DFT results

amorphous mixed oxide of indium, gallium and zinc in the atomic proportions 5:1:6, O atom (of a hydroxyl; neighbours In at 2.12 Å (which has 5 O), In at 2.14 Å (5 O), In at 2.63 Å (6 O); H at 0.991 Å; 0.99 Å from the defect) at interstitial H (charge +1; as a hydroxyl; nearest metals Ga at 2.6 Å, In at 2.7 Å, In at 2.8 Å, In at 2.9 Å and Zn at 3.3 Å) | DFT-r2SCAN (remark: not checked against measurements; a learned potential made the glass; without the cell's charged background, about 0.2 eV higher per unit of positive charge; with the core hole its sign may differ) | initial-state O 1s binding-energy shift (relative to its element's mean in the defect-free film) 1.14 eV | initial-state O 1s binding-energy shift (relative to the same atom without the defect) 1.41 eV
4H-SiC (P63mc), defect pair of a B-for-C substitution and a Ge-for-Si substitution, 4H polytype, charge 0, spin 1/2, on the hexagonal site of Si and the quasi-cubic site of C, about C1 symmetry, nucleus: Si with 3 C at 1.87 to 1.90 Å and 1 B at 1.98 Å, 1.98 Å from the atom with the most spin | DD-PBE0 on HSE06 geometries (remark: the isotropic part lacks core polarization) | isotropic ²⁹Si hyperfine coupling a -19.9 MHz | axial ²⁹Si hyperfine coupling b (A∥ = a + 2b) -17.7 MHz
H3O⁺-assisted cleavage of the Si–N bond of Si(NH2)3-NHSiH3 (a Si3N4 model cluster) by H3PO4 in water, with 3 extra water molecules treated explicitly, 1 mol L⁻¹ preassembled etchant, via an associative pathway | ωB97M-V/C-PCM//B3LYP-D4 (remark: this method missed its lab check) | Gibbs energy of the product complex relative to the separated reactants (25 °C) -112.7 kJ/mol
HfO2 (Pca21), C on O's site next to Si on Hf's site, charge -1, spin 1/2, on the O site with 4 Hf at a mean 2.18 Å, about C1 symmetry, nucleus: Si with 3 O at 1.68 to 1.74 Å and 1 C at 1.86 Å, part of the defect, 1.86 Å from the atom with the most spin | PBEsol on HSE06 geometries (remark: this charge is never the stable one; the electron may be partly the host's own; the isotropic part lacks core polarization) | isotropic ²⁹Si hyperfine coupling a 40.7 MHz | axial ²⁹Si hyperfine coupling b (A∥ = a + 2b) -1.00 MHz
(0001)-oriented beta-Si3N4 with surface concentrations of 6.0 NH2/nm2 and 6.0 NH/nm2, reaction N-Si(NCO)3* + NH3 → N-Si(NCO)2(NH2)* + HNCO (co-reactant's ligand exchange; following N-H* + Si(NCO)4 → N-Si(NCO)3* + HNCO; the grafted Si is bonded to one NH of the surface), 1.50 nm² surface cell | rev-vdW-DF2//r2SCAN+rVV10 (remark: not checked against measurements) | adsorption energy before reaction (negative if bound) -0.31 eV | reaction energy (from the separated reactants to the separated products, at the best site found) 0.30 eV
amorphous In-Ga-O with In:Ga = 3:1, O atom (neighbours Ga at 1.84 Å (which has 4 O), In at 2.09 Å (5 O), In at 2.30 Å (6 O)), non-defective cell, melt-quench realization 8, spectrum broadened by 1 eV, photon energies calibrated using the experimental ZnO peak | r2SCAN with a full core hole (remark: such values missed their lab check; a learned potential made the glass) | onset of the O K-edge absorption (where the cross-section reaches 0.25 Mb) 531.51 eV | centroid of the O K-edge absorption (over 528 to 548 eV) 538.49 eV | peak energy of the O K-edge absorption (1st of 3 peaks) 533.4 eV | peak energy of the O K-edge absorption (2nd of 3 peaks) 537.0 eV | peak energy of the O K-edge absorption (3rd of 3 peaks) 539.8 eV
the gas-phase silylation MoH2Cp2 + SiHCl3 → MoH(SiCl3)Cp2 + H2 | ωB97X-D3(BJ) | Mo-H distance (reacting bond in the first reactant) 1.67 Å | Mo-H Mayer bond order (reacting bond in the first reactant) 0.84 | Hirshfeld charge on the Mo in the first reactant 0.35 e | H-Si distance (reacting bond in the second reactant) 1.47 Å | H-Si Mayer bond order (reacting bond in the second reactant) 0.94
Si(100)-(2×1):F with one F per dimer Si atom, one impact of a neutral 15 eV Ar atom, impinging along the normal 0.1 Å from the centre of the widest gap in the top atoms, path 1.89 Å from Si at depth 1.2 Å and 0.15 Å from Si at depth 2.5 Å below the top, 0 K substrate | r2SCAN molecular dynamics (remark: one trajectory, not a mean) | kinetic energy of the atoms that stay (at the run's end, after 537 fs) 2.79 eV | gain in potential energy (at the run's end, after 537 fs) 8.19 eV | energy carried off by the damping that stands for the surrounding solid (at the run's end, after 537 fs) 3.38 eV
MoC (P-6m2), Ca migration by the vacancy mechanism, on Mo's site, paired with a vacancy of Mo, rich limits set by the pure elements or spontaneous vacancies, ignoring other compounds | RPBE on r2SCAN geometries (remark: the same calculation in r2SCAN missed its lab check; diffusion in real samples may be far faster) | activation energy of diffusion with equilibrium vacancies (Mo-rich) 7.82 eV | activation energy of diffusion with equilibrium vacancies (C-rich) 7.46 eV
Y–O bond cleavage in YF2(H2O)-OY(OH)2(H2O) (a cluster model of Y2O3) by H3PO4 in aqueous solution, 3 added explicit waters, c(etchant) = 1 mol/L, via initial addition of the new group to the metal | ωB97M-V/C-PCM//B3LYP-D4 (remark: this method missed its lab check; rough, as its top isn't a saddle; the metal has fewer neighbors than in many solids, so may react far more easily than its film; the metal may hold too few waters; ωB97M-V's barriers on metals are below measured ones; forms with a further bridge, which can be much lower, were left out) | Gibbs energy barrier at 25 °C (largest rise from the reactants or any minimum reached first) 63.6 kJ/mol | log10 of the Eyring rate per bond in s⁻¹ (25 °C, 1 mol/L of etchant) 1.6
amorphous In-Zn-O with In:Zn = 5:1, O atom (bonded to 4 In at 2.15 to 2.35 Å), quenched, defect-free, sample ID 6 | HSE06 on r2SCAN geometries (remark: such values missed their lab check; a learned potential made the glass) | quadrupole coupling C_Q of ¹⁷O -1.96 MHz
fluorinated α-Al2O3(1-102), with 8.2 terminal F and 8.2 bridging F per nm², band of the skeletal bend at Al bonded to three F and three O (mixed with the motion of the slab's own bonds; Al-F stretch of F bonded to three Al; 2 modes per cell), 1.2 nm² cell | DFT-PBEsol (remark: such values missed their lab check in r2SCAN+rVV10; less sure, as it couples to atoms that were held) | harmonic wavenumber (intensity-weighted mean) 569 cm-1